Within HSE06, the As_Si-F_i associate in 4H-CSi is found to have a net spin moment (charge +2) of 0 μB and a net spin moment (charge 0) of 0 μB.